Simulation summary

Within PBEsol on HSE06 geometries, Fe on Hf's site in monoclinic HfO2 [P21/c] (charge -2, spin 2, about C1 symmetry, nucleus: O with 3 Hf at 2.09 to 2.15 Å, 2.45 Å from the atom with the most spin) is found to have a ¹⁷O isotropic hyperfine coupling constant of -5.73 MHz, an electron–nuclear dipolar coupling constant T for ¹⁷O (A∥ = A_iso + 2T) of -1.68 MHz, a ¹⁷O quadrupole coupling constant of 1.11 MHz and a net spin within the atom's Voronoi cell of 0.035 electrons.
Ga_Si in alpha-quartz silica [P3_221] (charge 0, spin 1/2, about C1 symmetry, nucleus: O with 1 Si at 1.69 Å and 1 Ga at 2.00 Å, with the most spin) was studied in r2SCAN on HSE06 geometries (remark: HSE06, which gave the structure, may spread the hole too far; in a test radical the isotropic part was over 25% off the all-electron value), where its ¹⁷O isotropic hyperfine coupling constant equals -86.0 MHz and its electron–nuclear dipolar coupling constant T for ¹⁷O (A∥ = A_iso + 2T) equals -110 MHz.
Al_i in alpha-alumina [R-3c] (charge -2, spin 1/2, about C3 symmetry, nucleus: O with 4 Al at 1.82 to 2.00 Å, 3.67 Å from the atom with the most spin, mean of 3 alike) was studied in r2SCAN on HSE06 geometries (remark: the state is in doubt; in a test radical the isotropic part was over 25% off the all-electron value), where its ¹⁷O isotropic hyperfine coupling constant equals -1.93 MHz and its electron–nuclear dipolar coupling constant T for ¹⁷O (A∥ = A_iso + 2T) equals -0.31 MHz.
Within hybrid DFT (HSE06), F on O's site in HfZrO4 [Pc] (polar orthorhombic phase, Hf and Zr in alternate (001) planes, charge 0, spin 1/2, on the O site with 1 Hf and 2 Zr at a mean 2.11 Å, about C1 symmetry, nucleus: O with 2 Hf at 2.13 to 2.18 Å and 2 Zr at 2.14 to 2.18 Å, 2.18 Å from the atom with the most spin) is found to have a ¹⁷O isotropic hyperfine coupling constant of -1.69 MHz, an electron–nuclear dipolar coupling constant T for ¹⁷O (A∥ = A_iso + 2T) of -6.50 MHz, a ¹⁷O quadrupole coupling constant of -0.79 MHz, a η of 0.64, a net spin within the atom's Voronoi cell of 0.078 electrons and a p-orbital spin population in the atom's PAW sphere of 0.019 electrons.
Fe_Zr in monoclinic zirconia (charge +1, spin 5/2, about C1 symmetry, nucleus: O with 1 Fe at 1.87 Å and 2 Zr at 2.11 Å, 1.87 Å from the atom with the most spin) was studied in DD-PBE0 on HSE06 geometries, where its ¹⁷O isotropic hyperfine coupling constant equals -2.98 MHz, its electron–nuclear dipolar coupling constant T for ¹⁷O (A∥ = A_iso + 2T) equals 3.24 MHz, its ¹⁷O quadrupole coupling constant equals -5.14 MHz and its net spin within the atom's Voronoi cell equals 0.011 electrons.
V_Ga in IGZO (InGaZnO4) [P2/m] (Ga and Zn ordered in rows, charge 0, spin 1/2, about C1 symmetry, nucleus: O with 1 Zn at 1.99 Å and 3 In at 2.15 to 2.18 Å, 2.8 Å from the atom with the most spin) was studied in DD-PBE0 on HSE06 geometries (remark: the state is in doubt), where its ¹⁷O isotropic hyperfine coupling constant equals 3.36 MHz, its electron–nuclear dipolar coupling constant T for ¹⁷O (A∥ = A_iso + 2T) equals -3.72 MHz, its ¹⁷O quadrupole coupling constant equals -0.96 MHz and its net spin within the atom's Voronoi cell equals 0.017 electrons.